DFT results

Within HSE06+D3, AsSCl (P21/m) is found to have a theoretical density of 3.251 g/cm^3, a ⟨d_NN⟩ of 2.382 Å, a cell parameter a of 5.978 Å, a cell length b of 3.638 Å, a lattice parameter c of 6.690 Å and a β (conventional cell) of 90.06 deg.